Computed values

tetragonal ZrO$_2$ in P42/nmc with Y at 6.25% and Si at 3.12% of the cation sites and O vacancies at 1.56% of the O sites for charge neutrality, stress-free, one quasi-random Zr29Y2SiO63 cell by PBEsol (remark: not checked against measurements) → orientationally averaged ε$_∞$ 5.39
P42/nmc tetragonal Hf$_{0.75}$Zr$_{0.25}$O$_2$, Ga on 6.25% of cation sites, compensating O vacancies on 1.56% of O sites, stress-free, one quasi-random Hf23Zr7Ga2O63 cell by PBEsol (remark: not checked against measurements; the tetragonal cell is distorted, and is tetragonal only on average; the cell is held, and may deform if free; the atoms moved further after the cell was relaxed, which leaves some stress) → orientationally averaged ε$_∞$ 5.14
Al/W co-substituted Pca2₁ Hf$_{0.5}$Zr$_{0.5}$O$_2$ (Al on 12.5% of cation sites, W on 6.25% of cation sites), stress-free, one quasi-random Hf13Zr13Al4W2O64 cell by LDA (remark: not checked against measurements) → orientationally averaged ε$_∞$ 5.36
tetragonal (P42/nmc) Hf0.5Zr0.5O2 with Sb on 12.5% of the cation sites and compensating vacancies on 3.12% of the O sites, stress-free, one quasi-random Hf14Zr14Sb4O62 cell by PBEsol (remark: not checked against measurements; the tetragonal cell is distorted, and is tetragonal only on average) → orientationally averaged ε$_∞$ 5.59
La–Ce co-doped polar o-phase ZrO$_2$ (Pca2_1) with La on 6.25% and Ce on 3.12% of cation sites, compensated by vacancies on 1.56% of O sites, stress-free, one quasi-random Zr29La2CeO63 cell by LDA (remark: not checked against measurements) → orientationally averaged ε$_∞$ 5.53
tetragonal P42/nmc HfO$_2$ with Si substituting 6.25% of the cations, clamped to the polar phase's (001) plane at 0% biaxial strain, in its own lowest orientation, one quasi-random Hf30Si2O64 cell by LDA (remark: not checked against measurements; the tetragonal cell is distorted, and is tetragonal only on average) → orientationally averaged ε$_∞$ 5.02
Gd–Ga co-doped polar o-phase ZrO$_2$ (Pca2_1) with Gd on 3.12% and Ga on 3.12% of cation sites, compensated by vacancies on 1.56% of O sites, stress-free, one quasi-random Zr30GdGaO63 cell by r²SCAN+rVV10 (remark: not checked against measurements) → orientationally averaged ε$_∞$ 4.99
monoclinic (P21/c) ZrO2 with La on 3.12% of the cation sites and Cl on 1.56% of the anion sites, stress-free, one quasi-random Zr31LaO63Cl cell by HSE06 (remark: not checked against measurements) → orientationally averaged ε$_∞$ 4.54
cation–anion codoped Pca2₁ HfO$_2$ (Al on 12.5% of cation sites, F on 6.25% of anion sites), stress-free, one quasi-random Hf28Al4O60F4 cell by r2SCAN (remark: not checked against measurements; a more distorted form of the stress-free polar phase is lower) → orientationally averaged ε$_∞$ 4.40
tetragonal P42/nmc phase of Hf$_{0.5}$Zr$_{0.5}$O$_2$ with Ge on 6.25% of the cation sublattice and charge-uncompensated vacancies on 1.56% of the O sublattice, stress-free, one quasi-random Hf15Zr15Ge2O63 cell by r2SCAN (remark: not checked against measurements; the tetragonal cell is distorted, and is tetragonal only on average) → orientationally averaged ε$_∞$ 4.90
Ca/W co-substituted Pca2₁ ZrO$_2$ (Ca on 6.25% of cation sites, W on 6.25% of cation sites), stress-free, one quasi-random Zr28Ca2W2O64 cell by LDA (remark: not checked against measurements) → orientationally averaged ε$_∞$ 5.57
tetragonal Hf$_{0.5}$Zr$_{0.5}$O$_2$ in P42/nmc with Al at 3.12% and Ga at 3.12% of the cation sites and O vacancies at 1.56% of the O sites for charge neutrality, stress-free, one quasi-random Hf15Zr15AlGaO63 cell by PBEsol (remark: not checked against measurements; the tetragonal cell is distorted, and is tetragonal only on average; the cell is held, and may deform if free) → orientationally averaged ε$_∞$ 5.25
tetragonal ZrO$_2$:Si,Sn (P42/nmc, 6.25% Si and 6.25% Sn relative to all cations), stress-free, one quasi-random Zr28Si2Sn2O64 cell by PBEsol (remark: not checked against measurements; the tetragonal cell is distorted, and is tetragonal only on average; the cell is held, and may deform if free) → orientationally averaged ε$_∞$ 5.37
Hf$_{0.5}$Zr$_{0.5}$O$_2$ in the monoclinic P21/c phase with cation-site fractions of 6.25% Y and 6.25% Sc and a compensating O-site vacancy fraction of 3.12%, stress-free, one quasi-random Hf14Zr14Y2Sc2O62 cell by LDA (remark: not checked against measurements) → orientationally averaged ε$_∞$ 4.98
tetragonal (P42/nmc) ZrO2 with Ge on 6.25% of the cation sites, clamped to the polar phase's (111) plane at -1% biaxial strain, in its own lowest orientation, one quasi-random Zr30Ge2O64 cell by r2SCAN (remark: not checked against measurements) → orientationally averaged ε$_∞$ 4.99
cation–anion codoped Pca2₁ ZrO$_2$ (Nb on 3.12% of cation sites, N on 1.56% of anion sites), stress-free, one quasi-random Zr31NbO63N cell by r²SCAN+rVV10 (remark: not checked against measurements) → orientationally averaged ε$_∞$ 5.16
P42/nmc HfO$_2$ containing 12.5 cation% V and compensating cation vacancies on 3.12% of the cation sites, stress-free, one quasi-random Hf27V4O64 cell by HSE06 (remark: not checked against measurements; the tetragonal cell is distorted, and is tetragonal only on average) → orientationally averaged ε$_∞$ 4.53
polar orthorhombic (Pca21) Hf0.5Zr0.5O2 with S on 3.12% of the anion sites, stress-free, one quasi-random Hf16Zr16O62S2 cell by PBEsol (remark: not checked against measurements) → orientationally averaged ε$_∞$ 5.58
monoclinic (P21/c) Hf0.5Zr0.5O2 with Er on 18.8% of the cation sites and compensating vacancies on 4.69% of the O sites, stress-free, one quasi-random Hf13Zr13Er6O61 cell by r2SCAN (remark: not checked against measurements) → orientationally averaged ε$_∞$ 4.49
tetragonal (P42/nmc) ZrO2 with La on 12.5% of the cation sites and compensating vacancies on 3.12% of the O sites, with the dopants filling adjacent cation planes in turn, normal to the polar phase's a axis, stress-free, Zr28La4O62 cell by LDA (remark: not checked against measurements; the tetragonal cell is distorted, and is tetragonal only on average; the cell is held, and may deform if free) → orientationally averaged ε$_∞$ 5.43
tetragonal P42/nmc Hf$_{0.5}$Zr$_{0.5}$O$_2$ with Ce substituting 12.5% of the cations, clamped to the polar phase's (001) plane at 0% biaxial strain, in its own lowest orientation, one quasi-random Hf14Zr14Ce4O64 cell by PBEsol (remark: not checked against measurements) → orientationally averaged ε$_∞$ 5.70
HfO$_2$ in the monoclinic P21/c phase with cation-site fractions of 12.5% Gd and 6.25% Ce and a compensating O-site vacancy fraction of 3.12%, stress-free, one quasi-random Hf26Gd4Ce2O62 cell by LDA (remark: not checked against measurements) → orientationally averaged ε$_∞$ 5.00
tetragonal P42/nmc ZrO$_2$ containing 12.5 Y atoms per 100 cation sites and 3.12 compensating vacancies per 100 O sites (dopants successively filling adjacent cation sheets normal to the polar phase's [010] direction), stress-free, Zr28Y4O62 cell by LDA (remark: the tetragonal cell is distorted, and is tetragonal only on average) → orientationally averaged ε$_∞$ 5.37
tetragonal (P42/nmc) HfO2 with Ce on 12.5% of the cation sites, clamped to the polar phase's (111) plane at 0% biaxial strain, in its own lowest orientation, one quasi-random Hf28Ce4O64 cell by r2SCAN (remark: not checked against measurements; the tetragonal cell is distorted, and is tetragonal only on average) → orientationally averaged ε$_∞$ 5.06
tetragonal P42/nmc ZrO$_2$ with Ti substituting 12.5% of the cations, clamped to the polar phase's (001) plane at -2% biaxial strain, in its own lowest orientation, one quasi-random Zr28Ti4O64 cell by PBEsol (remark: not checked against measurements) → orientationally averaged ε$_∞$ 5.76
Ba-doped monoclinic Hf$_{0.5}$Zr$_{0.5}$O$_2$ (P21/c) with Ba on 6.25% of cation sites and charge-compensating vacancies on 3.12% of O sites, stress-free, one quasi-random Hf15Zr15Ba2O62 cell by LDA (remark: not checked against measurements) → orientationally averaged ε$_∞$ 5.11
polar orthorhombic (Pca21) HfO$_2$ with Ce on 25% of the cation sites, stress-free, one quasi-random Hf24Ce8O64 cell by r²SCAN+rVV10 (remark: not checked against measurements) → orientationally averaged ε$_∞$ 5.30
Hf$_{0.5}$Zr$_{0.5}$O$_2$ in the monoclinic P21/c phase with cation-site fractions of 3.12% La and 3.12% Y and a compensating O-site vacancy fraction of 1.56%, stress-free, one quasi-random Hf15Zr15LaYO63 cell by r²SCAN+rVV10 (remark: not checked against measurements) → orientationally averaged ε$_∞$ 4.69
ZrO$_2$ in the monoclinic P21/c phase, stress-free by r2SCAN (remark: not checked against measurements) → orientationally averaged ε$_∞$ 4.86
tetragonal (P42/nmc) Hf0.5Zr0.5O2 with Ce on 6.25% of the cation sites, clamped to the polar phase's (111) plane at +3% biaxial strain, in its own lowest orientation, one quasi-random Hf15Zr15Ce2O64 cell by PBEsol (remark: not checked against measurements; the tetragonal cell is distorted, and is tetragonal only on average) → orientationally averaged ε$_∞$ 5.47
P42/nmc tetragonal ZrO$_2$, Sr on 3.12% of cation sites, compensating O vacancies on 1.56% of O sites, clamped to the polar phase's (001) plane at -2% biaxial strain, in its own lowest orientation, one quasi-random Zr31SrO63 cell by r²SCAN+rVV10 (remark: not checked against measurements) → orientationally averaged ε$_∞$ 5.04
monoclinic (P21/c) ZrO2 with Ti on 37.5% of the cation sites, stress-free, one quasi-random Zr20Ti12O64 cell by HSE06 (remark: not checked against measurements) → orientationally averaged ε$_∞$ 4.94